Calculated properties

crystal & symmetry & method & result \\
\hline
C4H18Cl4MnN8O4 & P2_1/c & r2SCAN+rVV10 & magnetisation 0.15 T \\
V4Cr2S9 & C2/c & r2SCAN & mean Bader basin volume (Cr) 9.7 Å³; mean Bader basin volume (V) 9.6 Å³; mean Bader basin volume (S) 22.3 Å³ \\
Mn3Al5 & I4/mmm & r2SCAN & absorption of a small sphere in water (400 to 700 nm) 12 μm²/μm³; absorption of a small sphere in water (700 to 1350 nm) 4.3 μm²/μm³ \\
NbRbTeO6 & Imma & r2SCAN & bulk modulus 124 GPa \\
C15H16N2O5S & P-1 & r2SCAN+rVV10 & electron density of states mass 13 m_e; effective density of conduction states at 300 K 1.2e+21 per cm³; distance to the next conduction band 0.00 eV; hole mass 38 m_e; hole density of states mass 14 m_e; effective density of valence states at 300 K 1.3e+21 per cm³ \\
Ag2AsPSe4 & P1 & r2SCAN+rVV10 shifted to the HSE06 gap & theoretical onset above band gap 0.15 eV; onset of direct absorption at 10 per μm 2.54 eV; direct absorption at 589 nm 0.00 per μm; efficiency of an ideal solar cell 0.5 μm thick by direct absorption 14.6 % \\
Zn4RhSc & F-43m & r2SCAN & field gradient Vzz (Sc) 0.00 ×10²¹ V/m²; field gradient Vzz (Rh) 0.00 ×10²¹ V/m²; field gradient Vzz (Zn) -1.47 ×10²¹ V/m²; field gradient's asymmetry (Zn) 0.00; quadrupole coupling size (Zn) 4.33 MHz; highest NQR line (Zn) 1.30 MHz \\
GaV4AsN2 & P-6m2 & r2SCAN & states at the Fermi level per eV per atom of its element (V 3d) 0.95; states at the Fermi level per eV per atom of its element (Ga 4s) 0.023; states at the Fermi level per eV per atom of its element (Ga 4p) 0.13; states at the Fermi level per eV per atom of its element (As 4s) 0.013; states at the Fermi level per eV per atom of its element (As 4p) 0.15; states at the Fermi level per eV per atom of its element (N 2p) 0.079 \\
La4SnAsS2 & P2/m & r2SCAN+rVV10 & states at the Fermi level per eV per atom of its element (S 3p) 0.052 \\
Sr2(C2HO4)2(C2O4)·2H2O & P2_1/c & r2SCAN+rVV10 & energy of formation -1.6 eV/atom \\
SrCuGaGe2 & I-4m2 & r2SCAN & reflectance (450 nm) 56 %; reflectance (550 nm) 56 %; reflectance (633 nm) 52 %; reflectance (650 nm) 51 % \\
RhAg3F8 & C222 & r2SCAN & field gradient Vzz (Rh) -2.75 ×10²¹ V/m²; field gradient's asymmetry (Rh) 0.86 \\
AgPu2F8 & P-1 & r2SCAN+U & volume 13 Å³/atom \\
Fe2ZrHf & P4/mmm & r2SCAN & unscreened plasma energy of free electrons 3.88 eV; least unscreened plasma energy over polarisations 3.32 eV; lowest plasmon 11.90 eV; sunlight absorbed by an opaque piece 44 %; daylight through a 10 nm film 21 %; width of hyperbolic range 0.00 eV \\
MnSn2 & I4/mcm & r2SCAN & bulk modulus 56 GPa \\
Sn6V6Nb & P6/mmm & r2SCAN & unscreened plasma energy of free electrons 2.37 eV; lowest plasmon 16.44 eV; sunlight absorbed by an opaque piece 47 %; daylight through a 10 nm film 24 %; mean interband ε2 from 800 to 2500 nm 33 \\
dittmarite-type NH4CoPO4·H2O & - & r2SCAN+U+rVV10 & net moment 0.0 μB/atom \\
Bi4Pd15Zr & P4/mmm & r2SCAN & energy of formation -0.3 eV/atom \\
Ce6O5N & C2/m & r2SCAN & resistivity times mean free path along worst axis 23.3 ×10⁻¹⁶ Ω m² \\
Ga4Pt3MgCa2 & P-4m2 & r2SCAN & theoretical band gap 0.0 eV \\
Ga2Zn5Ag & I4/mmm & r2SCAN & volume 16 Å³/atom \\
C3H7N3O5 & C2/c & GW (G₀W₀@r2SCAN) & theoretical least direct gap 8.59 eV; quasiparticle weight at valence top 0.80; quasiparticle weight at conduction bottom 0.83 \\
PtRhRuTa & Pmmm & r2SCAN & plasma frequency 5.26 eV; rms Fermi velocity 6.03 ×10⁵ m/s; resistivity times mean free path 11.3 ×10⁻¹⁶ Ω m²; lowest plasma frequency 4.81 eV; highest plasma frequency 5.86 eV; resistivity times mean free path along best axis 9.09 ×10⁻¹⁶ Ω m² \\
VO12S3 & P-1 & r2SCAN+rVV10 shifted to the HSE06 gap & refractive index at long wavelengths 2.49; electronic permittivity 6.21; refractive index at 589 nm 1.83; birefringence at long wavelengths 1.392; birefringence at 589 nm 0.655; onset of direct absorption at 1 per μm 0.83 eV \\